First-principles data

| compound | space group | system | theory | result |
|---|---|---|---|---|
| Cu<sub>2</sub>MgSr | P6<sub>3</sub>/mmc, #194 | neutral C<sub>i</sub> defect, 32-atom supercell, referenced to the pure elements | PET-OMat-S (machine-learned potential) | defect formation energy 1.85 eV |
| zinc silicate-V | - | Ga<sub>Si</sub> defect, site fraction 1/4 | PBEsol | calculated gap between filled and empty levels 0.000 eV |
| Nb2AuC | R3m | - | PBEsol | density of states within about 0.2 eV of the Fermi level 0.667 states/eV per atom; mean Fermi velocity 3.911 10⁵ m/s; shear modulus (Hill average) 72.31 GPa; Young's modulus (Hill average) 194.6 GPa; elastic constant C11 308.0 GPa; elastic constant C12 139.4 GPa |
| Cs4Au2AsSb | Amm2 | neutral Au-on-Sb antisite, 32-atom cell, from the pure elements | PET-MAD-S 1.6 (machine-learned potential) | defect formation energy 2.05 eV |